Pt1 Rh3 in Pmm2 by HSE12s → average volume per atom 14.0 A^3/atom
Sc2ZrAl6 in P6/mmm by MS0 → average volume per atom 18.3 A^3/atom
Pd1 Ti1 Zr1 in P4/mmm by HSE06 hybrid DFT → average volume per atom 18.0 A^3/atom
Cs1 In1 O8 W2 in P-3m1 by r2SCAN meta-GGA → average volume per atom 20.4 A^3/atom